DFT results

| Formula | Space group | System | measured | Theory | Remark | Result |
|---|---|---|---|---|---|---|
| GaInY$_2$O$_6$ | P$\bar{6}$m2, no. 187 | at 6 GPa | - | MACE-MPA-0+D3(BJ) (machine-learned potential) | - | atomic volume 13 Å^3/atom |
| AlSe | - | nanosheet | - | HSE06@PBE | - | E$_{vac}$ − E$_{VBM}$ 5.5 eV |
| CoRuPd$_2$Ge$_2$ | P$\bar{6}$m2, no. 187 | - | - | GGA-PBE | - | net magnetization 0.1 μB/atom |
| CuAu-ordered Ga2SbAs | P-4m2 | +1.6% biaxial strain in the (110) plane | - | MACE-MPA-0 (machine-learned potential) | without LO-TO splitting | ω$_{max}$(Γ) 222 cm^-1 |
| GaNi$_3$ | Fm$\bar{3}$m, no. 225 | - | - | LDA | doubtful: the cell is unstable against strain in DFT | C$_{11}$ 201.5 GPa; C$_{12}$ 249.7 GPa; C$_{44}$ 152.4 GPa |
| SnInAgO$_4$ | Pmc2$_1$, no. 26 | - | - | r²SCAN | - | atomic volume 13 Å^3/atom |
| AlScN$_2$ | R$\bar{3}$m, no. 166 | on the lattice of InAlN2 | - | GW (G₀W₀@PBE) | - | calculated VBM–CBM gap 2.2 eV |
| AgNaSe | P4/nmm, no. 129 | - | - | GGA-PBEsol | - | unit-cell edge length a 4.199 Å; c 7.199 Å; mass density 5.491 g/cm3; mean nearest-neighbour (NN) spacing 2.826 Å |
| GeSe | - | nanosheet, -0.8% biaxial strain in its plane | - | GGA-PBEsol | - | electron affinity (EA) 3.4 eV |
| C15 MgZn2 | Fd-3m | - | MgZn2 (C14, P63/mmc): bulk modulus = 59.4 GPa | GGA-PBE | - | bulk elastic modulus 64 GPa |
| Al2PAs | Ima2 | - | - | GGA-PBEsol | - | harmonic mean of the directional hole effective masses 0.289 m₀; energy difference ΔE with respect to the P$\bar{4}$m2 ordered configuration 0.758 meV atom⁻¹ |
| Cu$_2$AsF | P$\bar{4}$m2, no. 115 | - | - | GGA-PBEsol | - | DOS near E$_F$ (about ±0.2 eV) 0.236 states/eV per atom; average electron speed at the Fermi level 6.986 10⁵ m/s |